crystal	symmetry	method	result
TlAgGeSe₃	P2₁/m	r2SCAN+rVV10	Ge–Se nearest-neighbor distance 2.33 Å; Ag–Se nearest-neighbor distance 2.61 Å; Tl–Se nearest-neighbor distance 3.13 Å
Ca3Rh2In3	P-62m	r2SCAN	Rh–In nearest-neighbor distance 2.72 Å; Ca–Rh nearest-neighbor distance 3.09 Å
La₂MgGa₃	Fmmm	r2SCAN	dNN(Ga–Ga) 2.53 Å; Mg–Ga nearest-neighbor distance 2.67 Å; La–Ga nearest-neighbor distance 3.28 Å; La–Mg nearest-neighbor distance 3.36 Å
KLi₄Cu₃Cl₁₂	Im3̄	r2SCAN	Cu–Cl nearest-neighbor distance 2.25 Å; Li–Cl nearest-neighbor distance 2.55 Å; K–Cl nearest-neighbor distance 3.41 Å
BaBi₂F₁₁	Ibam	r2SCAN	Bi–F nearest-neighbor distance 2.06 Å; Ba–F nearest-neighbor distance 2.65 Å
Pd₆AuZn₂	Fmmm	r2SCAN	Pd–Zn nearest-neighbor distance 2.65 Å; Pd–Au nearest-neighbor distance 2.71 Å
FeCoIr4	Cmc21	r2SCAN	dNN(Ir–Ir) 2.62 Å; Co–Ir nearest-neighbor distance 2.63 Å; Fe–Ir nearest-neighbor distance 2.63 Å
LiCmCl4	I41/a	r2SCAN	Li–Cl nearest-neighbor distance 2.38 Å; dNN(Cm–Cl) 2.80 Å